Calculated properties

Compound  Space group  Case  Theory  Remark  Result
Rb₂Li₁₄Pb₃O₁₄  Immm, no. 71  electrons as charge carriers  HSE06 + spin-orbit coupling  -  thermoelectric power (TEP) at 900 K with doping of 1e+18 per cubic centimetre -568 μV/K; thermoelectric power (TEP) at 900 K with doping of 1e+19 per cubic centimetre -370 μV/K; thermoelectric power (TEP) at 900 K with doping of 1e+20 per cubic centimetre -184 μV/K; thermoelectric power (TEP) at 900 K with doping of 1e+21 per cubic centimetre -51 μV/K
Mg(H2PO4)2·4H2O  P-1  electrons  HSE06 + spin-orbit coupling  -  thermoelectric power (TEP) at 900 K with doping of 1e+18 per cubic centimetre -548 μV/K; thermoelectric power (TEP) at 900 K with doping of 1e+19 per cubic centimetre -352 μV/K; thermoelectric power (TEP) at 900 K with doping of 1e+20 per cubic centimetre -168 μV/K
tetragonal TmAgTe₂  -  holes  r2SCAN + spin-orbit coupling  The undoped crystal's own electrons and holes change the coefficient by 10 μV/K or more up to 10¹⁸ per cm³ at 900 K, and the second set's often at heavier doping and lower temperature too. Those values hang on the gap, and on giving electrons and holes the same relaxation time. r2SCAN usually makes a gap too narrow. In the DFT code and without spin-orbit coupling, HSE06 gives these bands a gap of 1.40 eV  thermoelectric power (TEP) at 900 K with doping of 1e+18 per cubic centimetre 580 μV/K; thermoelectric power (TEP) at 900 K with doping of 1e+19 per cubic centimetre 414 μV/K; thermoelectric power (TEP) at 900 K with doping of 1e+20 per cubic centimetre 233 μV/K; thermoelectric power (TEP) at 900 K with doping of 1e+21 per cubic centimetre 107 μV/K
Ba₃Ge₆O₉N₄  P3, no. 143  holes  r2SCAN + spin-orbit coupling  The holes are so heavy that they may hop rather than move in bands, which the calculation assumes  thermoelectric power (TEP) at 900 K with doping of 1e+18 per cubic centimetre 806 μV/K; thermoelectric power (TEP) at 900 K with doping of 1e+19 per cubic centimetre 608 μV/K; thermoelectric power (TEP) at 900 K with doping of 1e+20 per cubic centimetre 409 μV/K; thermoelectric power (TEP) at 900 K with doping of 1e+21 per cubic centimetre 206 μV/K
Dy₂O₂(CN₂)  P-3m1, no. 164  holes  HSE06  -  thermoelectric power (TEP) at 900 K with doping of 1e+18 per cubic centimetre 826 μV/K; thermoelectric power (TEP) at 900 K with doping of 1e+19 per cubic centimetre 627 μV/K; thermoelectric power (TEP) at 900 K with doping of 1e+20 per cubic centimetre 429 μV/K; thermoelectric power (TEP) at 900 K with doping of 1e+21 per cubic centimetre 233 μV/K
HfTi₃O₈  P-1, no. 2  electrons as charge carriers  r2SCAN + spin-orbit coupling  The electrons are so heavy that they may hop rather than move in bands, which the calculation assumes  thermoelectric power (TEP) at 900 K with doping of 1e+18 per cubic centimetre -858 μV/K; thermoelectric power (TEP) at 900 K with doping of 1e+19 per cubic centimetre -660 μV/K; thermoelectric power (TEP) at 900 K with doping of 1e+20 per cubic centimetre -461 μV/K; thermoelectric power (TEP) at 900 K with doping of 1e+21 per cubic centimetre -262 μV/K
β′-molybdenum(VI) oxide  P2₁/c, no. 14  holes  r2SCAN + spin-orbit coupling  -  thermoelectric power (TEP) at 900 K with doping of 1e+18 per cubic centimetre 819 μV/K; thermoelectric power (TEP) at 900 K with doping of 1e+19 per cubic centimetre 621 μV/K; thermoelectric power (TEP) at 900 K with doping of 1e+20 per cubic centimetre 422 μV/K; thermoelectric power (TEP) at 900 K with doping of 1e+21 per cubic centimetre 226 μV/K
rock-salt ScSb  Fm-3m  electrons  HSE06 + spin-orbit coupling  -  thermoelectric power (TEP) at 900 K with doping of 1e+18 per cubic centimetre -15 μV/K; thermoelectric power (TEP) at 900 K with doping of 1e+19 per cubic centimetre -16 μV/K; thermoelectric power (TEP) at 900 K with doping of 1e+20 per cubic centimetre -16 μV/K; thermoelectric power (TEP) at 900 K with doping of 1e+21 per cubic centimetre -21 μV/K
magnesium selenate  Cmcm, no. 63  electrons as charge carriers  r2SCAN + spin-orbit coupling  -  thermoelectric power (TEP) at 900 K with doping of 1e+18 per cubic centimetre -556 μV/K; thermoelectric power (TEP) at 900 K with doping of 1e+19 per cubic centimetre -360 μV/K; thermoelectric power (TEP) at 900 K with doping of 1e+20 per cubic centimetre -175 μV/K
BiZnF₅  C2/c, no. 15  electrons as charge carriers  r2SCAN + spin-orbit coupling  -  thermoelectric power (TEP) at 900 K with doping of 1e+18 per cubic centimetre -715 μV/K; thermoelectric power (TEP) at 900 K with doping of 1e+19 per cubic centimetre -517 μV/K; thermoelectric power (TEP) at 900 K with doping of 1e+20 per cubic centimetre -320 μV/K; thermoelectric power (TEP) at 900 K with doping of 1e+21 per cubic centimetre -131 μV/K
SrBiCuSe₃  P2₁/m, no. 11  electrons as charge carriers  r2SCAN + spin-orbit coupling  The undoped crystal's own electrons and holes change the coefficient by 10 μV/K or more up to 10¹⁹ per cm³ at 600 K and up to 10²⁰ at 900 K, and the second set's often at heavier doping and lower temperature too. Those values hang on the gap, and on giving electrons and holes the same relaxation time. r2SCAN usually makes a gap too narrow. HSE06 gives these bands a gap of 0.93 eV  thermoelectric power (TEP) at 900 K with doping of 1e+18 per cubic centimetre -102 μV/K; thermoelectric power (TEP) at 900 K with doping of 1e+19 per cubic centimetre -130 μV/K; thermoelectric power (TEP) at 900 K with doping of 1e+20 per cubic centimetre -173 μV/K; thermoelectric power (TEP) at 900 K with doping of 1e+21 per cubic centimetre -52 μV/K
HfTi₂Ni₃PdAs₄  Pm, no. 6  electrons as charge carriers  HSE06 + spin-orbit coupling  -  thermoelectric power (TEP) at 900 K with doping of 1e+18 per cubic centimetre -9 μV/K; thermoelectric power (TEP) at 900 K with doping of 1e+19 per cubic centimetre -10 μV/K; thermoelectric power (TEP) at 900 K with doping of 1e+20 per cubic centimetre -17 μV/K; thermoelectric power (TEP) at 900 K with doping of 1e+21 per cubic centimetre -58 μV/K
BaCaMgTe₃  Cmcm, no. 63  holes  r2SCAN + spin-orbit coupling  -  thermoelectric power (TEP) at 900 K with doping of 1e+18 per cubic centimetre 649 μV/K; thermoelectric power (TEP) at 900 K with doping of 1e+19 per cubic centimetre 452 μV/K; thermoelectric power (TEP) at 900 K with doping of 1e+20 per cubic centimetre 263 μV/K; thermoelectric power (TEP) at 900 K with doping of 1e+21 per cubic centimetre 102 μV/K
xenotime-type scandium arsenate  -  electrons as charge carriers  r2SCAN + spin-orbit coupling  -  thermoelectric power (TEP) at 900 K with doping of 1e+18 per cubic centimetre -616 μV/K; thermoelectric power (TEP) at 900 K with doping of 1e+19 per cubic centimetre -420 μV/K; thermoelectric power (TEP) at 900 K with doping of 1e+20 per cubic centimetre -240 μV/K; thermoelectric power (TEP) at 900 K with doping of 1e+21 per cubic centimetre -112 μV/K
Ba₈PtSi₂O₁₄  C2/m, no. 12  electrons as charge carriers  HSE06 + spin-orbit coupling  -  thermoelectric power (TEP) at 900 K with doping of 1e+18 per cubic centimetre -734 μV/K; thermoelectric power (TEP) at 900 K with doping of 1e+19 per cubic centimetre -535 μV/K; thermoelectric power (TEP) at 900 K with doping of 1e+20 per cubic centimetre -335 μV/K; thermoelectric power (TEP) at 900 K with doping of 1e+21 per cubic centimetre -121 μV/K
LiLaO₂  P2₁/c, no. 14  electrons as charge carriers  r2SCAN + spin-orbit coupling  -  thermoelectric power (TEP) at 900 K with doping of 1e+18 per cubic centimetre -786 μV/K; thermoelectric power (TEP) at 900 K with doping of 1e+19 per cubic centimetre -588 μV/K; thermoelectric power (TEP) at 900 K with doping of 1e+20 per cubic centimetre -390 μV/K; thermoelectric power (TEP) at 900 K with doping of 1e+21 per cubic centimetre -202 μV/K
scandium vanadate  P2/c, no. 13  holes  r2SCAN + spin-orbit coupling  -  thermoelectric power (TEP) at 900 K with doping of 1e+18 per cubic centimetre 787 μV/K; thermoelectric power (TEP) at 900 K with doping of 1e+19 per cubic centimetre 588 μV/K; thermoelectric power (TEP) at 900 K with doping of 1e+20 per cubic centimetre 392 μV/K; thermoelectric power (TEP) at 900 K with doping of 1e+21 per cubic centimetre 207 μV/K
disodium hydrogen phosphite  P2₁/c, no. 14  electrons as charge carriers  HSE06 + spin-orbit coupling  -  thermoelectric power (TEP) at 900 K with doping of 1e+18 per cubic centimetre -709 μV/K; thermoelectric power (TEP) at 900 K with doping of 1e+19 per cubic centimetre -510 μV/K; thermoelectric power (TEP) at 900 K with doping of 1e+20 per cubic centimetre -313 μV/K; thermoelectric power (TEP) at 900 K with doping of 1e+21 per cubic centimetre -122 μV/K
tetragonal inverse spinel zinc germanate  -  holes  r2SCAN + spin-orbit coupling  -  thermoelectric power (TEP) at 900 K with doping of 1e+18 per cubic centimetre 840 μV/K; thermoelectric power (TEP) at 900 K with doping of 1e+19 per cubic centimetre 641 μV/K; thermoelectric power (TEP) at 900 K with doping of 1e+20 per cubic centimetre 443 μV/K; thermoelectric power (TEP) at 900 K with doping of 1e+21 per cubic centimetre 245 μV/K
ZnBeTe₂  Pmn2₁, no. 31  electrons as charge carriers  r2SCAN + spin-orbit coupling  -  thermoelectric power (TEP) at 900 K with doping of 1e+18 per cubic centimetre -716 μV/K; thermoelectric power (TEP) at 900 K with doping of 1e+19 per cubic centimetre -518 μV/K; thermoelectric power (TEP) at 900 K with doping of 1e+20 per cubic centimetre -322 μV/K; thermoelectric power (TEP) at 900 K with doping of 1e+21 per cubic centimetre -141 μV/K
Ge₃SiO₈  P3₂21, no. 154  holes  HSE06 + spin-orbit coupling  The holes are so heavy that they may hop rather than move in bands, which the calculation assumes  thermoelectric power (TEP) at 900 K with doping of 1e+18 per cubic centimetre 897 μV/K; thermoelectric power (TEP) at 900 K with doping of 1e+19 per cubic centimetre 698 μV/K; thermoelectric power (TEP) at 900 K with doping of 1e+20 per cubic centimetre 500 μV/K; thermoelectric power (TEP) at 900 K with doping of 1e+21 per cubic centimetre 302 μV/K
holmium orthophosphate  I4₁/amd, no. 141  electrons as charge carriers  HSE06  -  thermoelectric power (TEP) at 900 K with doping of 1e+18 per cubic centimetre -802 μV/K; thermoelectric power (TEP) at 900 K with doping of 1e+19 per cubic centimetre -603 μV/K; thermoelectric power (TEP) at 900 K with doping of 1e+20 per cubic centimetre -406 μV/K; thermoelectric power (TEP) at 900 K with doping of 1e+21 per cubic centimetre -214 μV/K
triclinic La₂W₂O₉  -  holes  r2SCAN + spin-orbit coupling  -  thermoelectric power (TEP) at 900 K with doping of 1e+18 per cubic centimetre 762 μV/K; thermoelectric power (TEP) at 900 K with doping of 1e+19 per cubic centimetre 564 μV/K; thermoelectric power (TEP) at 900 K with doping of 1e+20 per cubic centimetre 365 μV/K; thermoelectric power (TEP) at 900 K with doping of 1e+21 per cubic centimetre 169 μV/K
magnesium sesquicarbide  C2/m, no. 12  holes  HSE06 + spin-orbit coupling  -  thermoelectric power (TEP) at 900 K with doping of 1e+18 per cubic centimetre 788 μV/K; thermoelectric power (TEP) at 900 K with doping of 1e+19 per cubic centimetre 590 μV/K; thermoelectric power (TEP) at 900 K with doping of 1e+20 per cubic centimetre 394 μV/K; thermoelectric power (TEP) at 900 K with doping of 1e+21 per cubic centimetre 217 μV/K